formula & symmetry & system & theory & remark & result \\
\hline
hexagonal Pt₃In₂ & P6₃/mmc & Fe at the In position (site 3 of 3), 1 out of 16 & HSE & - & N(E) within ~0.4 eV of E_F 0.174 states/eV per atom; spin polarization around the Fermi energy -4.96 %; net spin magnetization integrated over the cell 4.586 μB; maximum site-projected spin moment 3.913 μB \\
Fe5GaAl4 & P4/mmm & (110) surface, 8.1 Å film & MACE-MPA-0 (machine-learned potential) & - & surface energy γ 1.58 J/m² \\
orthorhombic Sc₃Ge₄ & Cmcm & neutral missing Sc atom (7-fold site), supercell of 42 atoms & GGA-PBEsol & - & N(E) within ~0.4 eV of E_F 0.448 states/eV per atom \\
trigonal Fe₇Co₂(101̄0) surface & P3̄m1 & thickness t = 3.4 Å & PBEsol+SOC & - & N(E) within ~0.2 eV of E_F 0.864 states/eV per atom; maximum site-projected spin moment 2.845 μB; maximum absolute site-resolved orbital moment m_orb 0.080 μB \\
monoclinic CaCu₄In₈ & C2/m & neutral missing In atom (site 4 of 4), supercell of 26 atoms & BEEF-vdW & - & N(E) within ~0.4 eV of E_F 0.348 states/eV per atom \\
rhombohedral Co₄Cu(101̄1) surface & R3̄m & thickness t = 4.2 Å & GGA-PBEsol & - & N(E) within ~0.2 eV of E_F 1.095 states/eV per atom; spin polarization around the Fermi energy -71.99 %; maximum site-projected spin moment 1.872 μB \\
trigonal Pb₃Sn₃S₂Se₄(101̄0) surface & P3̄m1 & thickness t = 10.9 Å & LDA & - & IP 4.88 eV \\
cubic ScAu(110) surface & Pm3̄m & thickness t = 9.5 Å & r²SCAN & doubtful: the cells may differ in a second way, such as a distortion that only some of them made, so their differences needn't come from the stated change & avg. NN distance r_NN 2.828 angstrom; shortest nearest-neighbor distance 2.803 angstrom \\
Mg2GeSiN4 & Pmn21 & - & PBEsol+D3(BJ) & - & CBM effective mass 0.29 m_0 \\
hexagonal MgZnGa & P6̄m2 & - & r²SCAN & - & N(E) within ~0.4 eV of E_F 0.275 states/eV per atom \\
Ca2SnO4 & Pbam & (100) surface, 8.6 Å film & HSE12s & - & IP 6.80 eV \\
tetragonal Zr₄NbGa₃(101) surface & I4/mcm & thickness t = 7.0 Å & HSE & - & N(E) within ~0.2 eV of E_F 0.711 states/eV per atom \\
orthorhombic Pt₆Ni₅P(010) surface & Immm & thickness t = 10.4 Å & BEEF-vdW & - & net magnetic moment μ 0.36 μB/atom \\
Ca2Rh3AgO8 & R3m & neutral O vacancy (next to 1 Ca, 3 O and 3 Rh), 56-atom cell & TM & - & calculated largest E_g near the Fermi energy 0.508 eV; calculated ε(lowest unoccupied) − ε(highest occupied) 0.193 eV \\
tetragonal HfZrSn & P4/nmm & - & WC & - & N(E) within ~0.4 eV of E_F 0.809 states/eV per atom \\
Mo2S3Te & P2/m & sheet, 1 layer & rVV10 & - & cleavage energy E_cl 0.46 J/m² \\
monoclinic Al₂Ge₂O₇ & P2₁/m & neutral Al-on-Ge antisite defect (site 1 of 2), supercell of 44 atoms & HSE & - & calculated largest E_g near the Fermi energy 2.522 eV; calculated ε(lowest unoccupied) − ε(highest occupied) 2.514 eV; net spin magnetization integrated over the cell 1 μB; maximum site-projected spin moment 0.449 μB \\
orthorhombic Mo₄Co₃ & Cmmm & neutral Mo-on-Co antisite defect, Co-rich environment, 28 atoms per supercell & HSE & doubtful: it includes the strain energy of another functional's geometry & E_form -0.94 eV \\
CoCuAu4Sn8 & P-1 & - & SOGGA & doubtful: it includes the strain energy of another functional's geometry & alloy formation enthalpy from the C2/m parent compounds CoAu₂Sn₄ and CuAu₂Sn₄ -1.940 meV atom⁻¹ \\
orthorhombic HfSe₅ & Cmcm & neutral missing Se atom (6-fold site), Hf-rich environment, 36 atoms per supercell & SevenNet-0 (machine-learned potential) & doubtful: it includes the strain energy of another functional's geometry & E_form -0.43 eV \\
cubic LiTaCoGa & F4̄3m & - & GGA-PBEsol & - & volume 12.5 Å³/atom \\
rhombohedral MgSnGe₂O₆ & R3 & - & r²SCAN+SOC & doubtful & hole effective mass m_h* harmonically averaged over directions 0.865 m_0 \\
monoclinic ordered Rb₀.₂Na₀.₈I & C2/m & - & PET-OMAD-S (machine-learned potential) & - & volume 35.8 Å³/atom \\
Ga2SeS & - & neutral Se-on-Ga antisite (next to 1 Ga, 1 S and 2 Se) in a sheet, 32-atom cell & GGA-PBEsol & doubtful & electron affinity χ 5.14 eV \\
monoclinic InAu₂SnBi(001) surface & C2/m & thickness t = 8.1 Å & SOGGA & doubtful: this method may have relaxed the cell to another structure than the given one & surface energy γ 0.49 J/m² \\
Ba2Ir3O9 & I23 & Sb substituting for Ir, 1 in 6 & TM & - & N(E) within ~0.4 eV of E_F 0.488 states/eV per atom \\
hexagonal KYO₂(112̄0) surface & P6₃/mmc & thickness t = 8.6 Å & LDA & doubtful: it includes the strain energy of another functional's geometry & surface energy γ 1.27 J/m² \\
triclinic ZrSn₃SSe₇ & P1 & neutral Se-on-Sn antisite defect (site 1 of 3), supercell of 24 atoms & evGW0@r²SCAN & doubtful & calculated largest E_g near the Fermi energy 0.424 eV; calculated ε(lowest unoccupied) − ε(highest occupied) 0.424 eV \\
monoclinic Mn₃ReO₆(010) surface & P2₁/c & thickness t = 10.5 Å & r²SCAN & not the ground state; doubtful & IP 5.06 eV \\
Co2Pt2Ni3 & R3m & - & EAM (force field) & - & B_0 184 GPa \\
Ruddlesden-Popper Ba₂ZrO₄ & I4/mmm & Ga at the Zr position, 1 out of 5 & GGA-PBEsol & doubtful & ΔE_sub 6.58 eV \\
IrRhIn2 & Fm-3m & Co substituting for Ir, 1 in 8 & r²SCAN & - & a 6.422 angstrom; ⟨d⟩ from the doped site to its 8 NNs 2.755 angstrom; volume change per atom -0.390 % \\